| compound | space group | case | theory | surface energy per unit area [J/m^2] |
|---|---|---|---|---|
| CaBi2Ta2O9 | Cmc21 | (111) surface | r2SCAN | 1.0 |
| (112)-oriented Al4Y4O11 surface | P1, no. 1 | - | r2SCAN | 1.6 |